Simulation summary

Nb2GaC MAX phase [P63/mmc] | TASK | density of electronic states g(E) within roughly 0.4 eV on either side of the Fermi level: 0.366 states/eV per atom
Ti3Mo2Al2C3 [R3m], neutral Mo vacancy (site 1 of 2), 40-atom cell | GGA-PBEsol | density of electronic states g(E) within roughly 0.4 eV on either side of the Fermi level: 0.431 states/eV per atom
Ti3GeN2 [P6_3/mmc], C substitutional on N, sublattice concentration 1/16 | HSE12s | density of electronic states g(E) within roughly 0.4 eV on either side of the Fermi level: 0.362 states/eV per atom
CuZr4C2N [R-3m], neutral vacant Cu site, 32-site supercell | HSE | density of electronic states g(E) within roughly 0.4 eV on either side of the Fermi level: 0.412 states/eV per atom
Ti2SnS6 [P-31m] | LDA (VWN) | density of electronic states g(E) within roughly 0.4 eV on either side of the Fermi level: 0.243 states/eV per atom
Cd3ZnPt4La3 [Cm] | GAM | density of electronic states g(E) within roughly 0.4 eV on either side of the Fermi level: 0.664 states/eV per atom
Pd6SiSb2 [P31m], Bi substitutional on Sb, sublattice concentration 1/12 | HISS | density of electronic states g(E) within roughly 0.4 eV on either side of the Fermi level: 0.247 states/eV per atom
Mo2SrSi2C [P4/mmm], neutral vacant Si site, 24-site supercell | GGA-PBEsol | density of electronic states g(E) within roughly 0.4 eV on either side of the Fermi level: 0.495 states/eV per atom